Simulation summary

tetragonal La3Rh2B2N3 (I4/mmm), (110) slab; r2SCAN; work function: 2.46 eV
Y2InSe (P63/mmc), (10-10) surface; r2SCAN+rVV10; work function: 2.92 eV
monoclinic Sc6Bi5Te (C2/m), (10-1) slab; PBEsol; work function: 3.99 eV
hexagonal BaTaSe3 (P63/mmc), (10-10) slab; r2SCAN+rVV10; work function: 3.23 eV